Calculated properties

According to G0W0 from r2SCAN + r2SCAN relaxation energies, the point defect Ru_Mg in Al2MgO4 spinel (remark: less sure for a partly filled d or f shell; an unsure finite-size correction; the carriers may be the host's own; a charge may not be stable; the host's gap may be too narrow; not converged with the cell's size; not checked against measurements) has a (3+/2+) defect level above the top of the valence band of 1.45 eV.
At the r2SCAN with semicore states level, an O atom (bonded to 4 In at 2.11 to 2.28 Å) (the lower in coupling of 2 such) in amorphous InZnO_x (In/Zn = 2/1) (pristine, quenched model 4) (remark: such values missed their lab check; a learned potential made the glass) shows an oxygen-17 quadrupolar coupling C_Q of 1.78 MHz.
According to rev-vdW-DF2, the band of the antisymmetric C-H stretch of CH3 bonded to Si (6 modes per cell) at the reacting site after the step O-H* + SiMe3(NMe2) → O-SiMe3* + HNMe2 on amorphous HfO2 with 6.7 OH/nm² (simulation cell of 1.2 nm²) (remark: one small patch, and a learned potential made the glass; the product may have lower forms) has a mean length of the bonds involved in the stretch of 1.104 Å.
According to G0W0@ωB97X-D3(BJ)//ωB97X-D3(BJ), gaseous Rh(CO)(CNMe) (name: carbonyl(methyl isocyanide)rhodium) (remark: not checked against measurements) has an IE of occupied level 13, numbered from the top with degenerate levels merged of 18.3 eV, an IE of occupied level 14, numbered from the top with degenerate levels merged of 19.1 eV, an IE of occupied level 15, numbered from the top with degenerate levels merged of 25.5 eV, an IE of occupied level 16, numbered from the top with degenerate levels merged of 30.4 eV and an IE of occupied level 17, numbered from the top with degenerate levels merged of 34.3 eV.
According to DFT-HSE06, the point defect O_As in zinc-blende AlAs (net magnetization 1 μB (q = 0), 0 μB (q = -1)) has a (0/-) defect level above the top of the valence band of 1.43 eV and a (0/-) defect level below the bottom of the conduction band of 0.66 eV.
According to optB86b-vdW on r2SCAN geometries, Ge migration by the vacancy mechanism in Ru2Al3 (I4/mmm) (on Al's site, paired with a vacancy of Al) (remark: not checked against measurements) has a solute–vacancy binding enthalpy at 0 K (positive when the pair is bound) of 0.15 eV.
At the r2SCAN-D4//rev-vdW-DF2 level, the sublimation Ga2(C7H16NO)2(tBu)4(s) → Ga2(C7H16NO)2(tBu)4(g) (C7H16NO has SMILES CC(C)(C)NCCC[O-]) (disordered molecular crystal modeled as ordered, space group C2/c, 4 formula units in the primitive cell) (remark: the same calculation in rev-vdW-DF2 missed its lab check on differences between like compounds) shows a magnitude of the static lattice energy (vibrations neglected) of 160.1 kJ/mol, a Δ_subH at 298 K (approximated by static Δ_subE − 2RT) of 155.2 kJ/mol and a D4 contribution to ΔE_sub (static) of 111.2 kJ/mol.
According to LAK ΔSCF on r2SCAN geometries, the nearest metal to an H on metal at interstitial H (charge -1) in amorphous In-Ga-Zn-O (In:Ga:Zn = 2:1:2) (remark: not checked against measurements; a learned potential made the glass; without the cell's charged background, about 0.2 eV higher per unit of positive charge; some sites aren't minima in HSE06; some sites include a lasting rearrangement of the glass; most sites probably have a lower form) has a mean In 3d core-level binding-energy shift over 7 In sites (relative to the In mean in the defect-free film) of -0.07 eV, a minimum In 3d core-level shift (CLS) across 7 In sites, referenced to the mean In binding energy in the defect-free film of -0.47 eV, a XPS binding-energy shift of In 3d from the indium average in the defect-free film (highest value among 7 sites where the probed atom is In) of 0.19 eV, a site-averaged indium 3d core-electron binding energy shift (ΔCEBE) for the 3 sites bonded to 4 oxygen and 1 hydrogen atoms, relative to the indium mean in the defect-free film of -0.14 eV and a site-averaged indium 3d core-electron binding energy shift (ΔCEBE) for the 3 sites bonded to 5 oxygen and 1 hydrogen atoms, relative to the indium mean in the defect-free film of -0.10 eV.